Simulation summary

## yttrium scandium aluminum nitride (YScAlN3) (P3m1)
GGA-PBEsol results
formation enthalpy: -1.63 eV per atom

## iron osmium vanadium oxide (FeOs2VO8) (Cmcm)
PBE+U results
formation enthalpy: -1.73 eV per atom

## sodium palladium hydride (Na2PdH4) (I4/mmm)
PET-OMat-S (machine-learned potential) results
formation enthalpy: -0.28 eV per atom

## CuGeSeTe (P4/mmm)
PET-OMat-S (machine-learned potential) results
formation enthalpy: -0.05 eV per atom

## Tb3Fe7C2 (P63/mmc)
GGA-PBE results
formation enthalpy: -0.10 eV per atom

## tantalum vanadium oxide (Ta3VO8) (P2/m)
DFT-LDA results
remark: doubtful: it includes the strain energy of another functional's geometry
formation enthalpy: -2.92 eV per atom

## titanium niobium sulfide (TiNbS4) (R-3m)
DFT-LDA results
remark: doubtful: it includes the strain energy of another functional's geometry
formation enthalpy: -1.02 eV per atom

## B1 cerium nitride
r²SCAN results
formation enthalpy: -1.73 eV per atom
observed: formation enthalpy -78.2 kcal/mol, or -1.7 eV/atom (298 K)